Calculated properties

When Nb on Al's site in Ga7AlAs8 (F-43m) (an ordered alloy) is calculated with DD-RSH-CAM, the most positive stable charge state is 1 e and the lower limit of the stable charge states is 0.00 e.
We ran HSE on a Pt dopant on a Sn site in zinc orthostannate (P4122) (remark: the carriers may be the host's own; a charge may not be stable) and found that its most positive stable charge state is 1 e.